First-principles data

Crystal	Symmetry	Method	Result
EuNi₂Si₂	I4/mmm, No. 139	r²SCAN	CIE L* 70; redness (a*) 6; CIELAB b* 8; chroma C* 10
Ti₃VGa₂	Cmmm, No. 65	r²SCAN	dNN(Ti–Ga) 2.66 Å; dNN(Ti–V) 2.72 Å
C₁₂H₈CuN₂O₄	C2/c, No. 15	r2SCAN+rVV10	net magnetic moment μ 0.00 Bohr magnetons per atom
Cs₄U₃Mo₃O₂₀	P1, No. 1	r²SCAN	K/μ 2.02; vl 3.07 km/s; shear sound velocity 1.67 km/s; average acoustic velocity 1.87 km/s; ΘD 208 K; minimal lattice thermal conductivity (k_min) 0.50 W/m-K